Crystal & Space group & experiment & Method & Result \\
\hline
gallium(III) oxide & Pbcn, no. 60 & Ga2O3 (monoclinic, C2/m): band gap 4.9 eV & HSE06 & calculated band gap 4.30 eV \\
FeMnB & Fmmm, no. 69 & - & r2SCAN & largest atomic moment 2.51 μB; magnetisation 1.90 T; size of the spin polarisation at Fermi level 20 %; lead of parallel spins over the best other order 34 meV per magnetic atom \\